compound  symmetry  case  theory  volume per atom [Å^3/atom]
TiSiO4  I-4  +1.5% biaxial strain in the (001) plane  r²SCAN  20.8
FeNaSe₃  R3̄, no. 148  -  HSE06  23.7